Crystal  Symmetry  Functional  Remark  Energy relative to the ordered I-4 structure [meV atom⁻¹]
orthorhombic Cu2InGaSe4  Ama2  AM05  doubtful: it includes the strain energy of another functional's geometry  34.12
monoclinic WZrS4  C2  DFT (PBEsol)  doubtful: it includes the strain energy of another functional's geometry  -56.00